At the DFT (PBE) level, a film with its surfaces parallel to the (110) planes of niobium (Nb) (slab thickness of about 9 Å) shows a WF of 4.51 eV.
At the DFT (r2SCAN) level, the (1 1 0) surface plane of orthorhombic molybdenum tetraboride (MoB4) [#71] (15.2 Å slab) shows a WF of 5.12 eV.